Computed values

| formula | symmetry | functional | remark | calculated E_g [eV] | experiment |
|---|---|---|---|---|---|
| NdSe₂ | P2₁/c | HSE06 hybrid DFT | 4f levels left out | 0.43 | - |
| NiPt₃O₈ | R3̄m | r2SCAN+rVV10 | - | 0.83 | - |
| phase Pi (Al₃Si₂O₇(OH)₃) | - | HSE06 hybrid DFT | - | 7.67 | - |
| Ti₂Mn₂Ir₂GaGe | P4̄m2 | r2SCAN meta-GGA | - | 0.00 | - |
| Ag₁₀Ge₄O₁₃ | P1̄ | HSE06 hybrid DFT | - | 1.18 | - |
| NaLi₃CoTeO₆ | C2 | r2SCAN+U | - | 2.76 | - |
| NaNpCl₆ | C2/m | HSE06 hybrid DFT | - | 2.38 | - |
| Li3AuGa2 | I41/amd | r2SCAN meta-GGA | - | 0.00 | - |
| TlP4N7 | Pmn21 | HSE06 hybrid DFT | - | 4.68 | - |
| K2PbP2O7 | P-1 | HSE06 hybrid DFT | - | 5.73 | - |
| Sr₂PdPt₄Ge₃ | P4̄m2 | HSE06 hybrid DFT | - | 0.00 | - |
| Rb₂SrUS₄ | P2/m | HSE06 hybrid DFT | - | 2.57 | - |
| SrCr₂PaO₈ | I4̄m2 | HSE06 hybrid DFT | - | 2.04 | - |
| CrB-type LuGa | - | r2SCAN meta-GGA | - | 0.00 | - |
| MnAuInTe₃ | Cmcm | r2SCAN+rVV10 | - | 0.00 | - |
| CrMnPtGa | F-43m | r2SCAN meta-GGA | - | 0.00 | - |
| SrAl₂Te₄ | Cccm | HSE06 hybrid DFT | - | 2.22 | - |
| Tl₂CuPu₃O₁₂ | C2/m | r2SCAN meta-GGA | - | 0.86 | - |
| C₂₈H₃₄CdN₆O₁₀ | P1̄ | HSE06 hybrid DFT | - | 4.46 | - |
| Cd₄PoSe₃ | Pmm2 | r2SCAN+rVV10 | - | 0.24 | - |
| C4H4O4 | Pc | HSE06 hybrid DFT | - | 4.33 | - |
| Pd₃PtAl₃Si | R3 | r2SCAN meta-GGA | - | 0.00 | - |
| HoHP4O12 | P21/c | r2SCAN meta-GGA | 4f levels left out | 6.52 | - |
| Pd8Pt2Ge | C2/m | HSE06 hybrid DFT | - | 0.00 | - |
| Pu₂Pd₂In | P4/mbm | r2SCAN meta-GGA | - | 0.00 | - |
| CeCuSbH | P3m1 | r2SCAN meta-GGA | - | 0.64 | - |
| CrRhAl₅ | P4/mmm | r2SCAN meta-GGA | - | 0.00 | - |
| Ce₂PaO₄Se | P4/mmm | HSE06 hybrid DFT | - | 0.76 | - |
| NiRh₂ | Cmcm | HSE06 hybrid DFT | - | 0.00 | - |
| AgMnF5 | C2/c | r2SCAN+U | - | 0.00 | - |
| orthorhombic La₂Ti₂O₇ | Cmc2₁ | HSE06 hybrid DFT | - | 4.45 | La2Ti2O7 (monoclinic perovskite, P21): band gap 3.8 eV |
| Al₅Sb₃Se₃ | Pmm2 | HSE06 hybrid DFT | - | 1.39 | - |